Simulation summary

With r²SCAN, we obtain for O12 Pb3 Sr5 Zn1 in P-62m a minimum zinc–oxygen bond distance d$_{min}$ of 1.85 Å, a minimum lead–oxygen bond distance d$_{min}$ of 2.10 Å and a minimum strontium–oxygen bond distance d$_{min}$ of 2.39 Å.
Calculations on C15 LuFe$_{2}$ with r²SCAN yield an imaginary part of the dielectric constant due to interband transitions at 0.5 eV of 41, an imaginary part of the dielectric constant due to interband transitions at 0.75 eV of 32, an imaginary part of the dielectric constant due to interband transitions at 1 eV of 30, an imaginary part of the dielectric constant due to interband transitions at 1.25 eV of 26, an imaginary part of the dielectric constant due to interband transitions at 1.5 eV of 22 and an imaginary part of the dielectric constant due to interband transitions at 2 eV of 26.
With r2SCAN+rVV10, we obtain for Cs2MnSiSe4 in Fddd a Cs 5p orbital occupancy per atom of 6.0, a DOS-weighted average of E − E$_{VBM}$ over occupied Cs 5p states of -8.52 eV, a Mn 3d orbital occupancy per atom of 5.4, a DOS-weighted average of E − E$_{VBM}$ over occupied Mn 3d states of -2.52 eV, a Si 3p orbital occupancy per atom of 2.3 and a Se 4p orbital occupancy per atom of 4.8.
With r2SCAN+U, we obtain for V4OF11 in P1 a B/G of 0.73, a longitudinal sound velocity of 4.83 km s⁻¹, a shear wave velocity of 3.36 km s⁻¹, an average speed of sound of 3.66 km s⁻¹, a Debye temperature θ$_{D}$ of 469 K and a minimum lattice thermal conductivity κ$_{min}$ of 1.2 W/m·K.
Calculations on Gd5 Pb3 in P6$_{3}$/mcm with r²SCAN yield a plasma energy ħω_p of 1.65 eV, a root-mean-square Fermi velocity of 3.38 ×10⁵ m/s, a ρλ of 66.5 ×10⁻¹⁶ Ω m², a minimum plasma frequency of 0.95 eV, a max. plasma freq. of 2.53 eV and a product of resistivity and electron mean free path along the most favourable axis of 30.6 ×10⁻¹⁶ Ω m².
With r²SCAN, we obtain for Fe2 Sb3 Se1 in Pm a 3d-projected local density of states at the Fermi level per eV per iron atom of 0.72, a 5s-projected local density of states at the Fermi level per eV per antimony atom of 0.012, a 5p-projected local density of states at the Fermi level per eV per antimony atom of 0.17 and a 4p-projected local density of states at the Fermi level per eV per selenium atom of 0.12.
Calculations on Pd4PtAu4 in I4/mmm with r²SCAN yield an E$_{form}$ of -0.06 eV/atom.
With r²SCAN, we obtain for Co7 Ni1 Si16 in Fm-3m an unscreened free-carrier plasma energy ħω_p of 5.96 eV, a solar absorptivity of the opaque material of 43 %, a visible light transmission (VLT) through a 10 nm film of 56 % and an average interband contribution to Im(ε) in the 800–2500 nm range of 13.
Calculations on Au4 Ca2 La1 Sr1 in R-3m with r²SCAN yield an imaginary part of the dielectric constant due to interband transitions at 3 eV of 5.9 and an imaginary part of the dielectric constant due to interband transitions at 5 eV of 5.7.
With r²SCAN, we obtain for C3 Cu3 Mn4 Y2 in C2/c an electronic density of states at the Fermi level N(E$_{F}$) of 0.52 per eV per atom.
With r²SCAN, we obtain for P1 Pd3 Y2 in Fmmm a width of the hyperbolic region of 0.00 eV and an average interband contribution to Im(ε) in the 800–2500 nm range of 34.
With r2SCAN+rVV10, we obtain for C$_{14}$H$_{16}$N$_{2}$ in P2$_{1}$/c a minimum hydrogen–nitrogen bond distance d$_{min}$ of 1.01 Å, a minimum carbon–hydrogen bond distance d$_{min}$ of 1.08 Å and a minimum carbon–nitrogen bond distance d$_{min}$ of 1.36 Å.
Calculations on Cs2GeS4 in C2/m with r2SCAN+rVV10 yield an energy separation between the two highest valence bands of 0.21 eV.
With r2SCAN+U, we obtain for Mn2 Ni1 O6 in P-31m a saturation magnetic polarisation J$_{s}$ of 0.27 T and a spin polarization at E$_{F}$ of 100 %.
With r²SCAN, we obtain for H2 K1 O4 P1 in P2$_{1}$/c an average partial charge on potassium by Bader partitioning of 0.90 e, an average partial charge on hydrogen by Bader partitioning of 0.67 e, an average partial charge on phosphorus by Bader partitioning of 3.87 e and an average partial charge on oxygen by Bader partitioning of -1.53 e.
With r²SCAN, we obtain for Ti6CuSb2 in P-62m an absolute value of the nuclear quadrupole coupling constant of antimony of 83.0 MHz and a Sb NQR frequency ν$_{NQR}$ (highest line) of 24.9 MHz.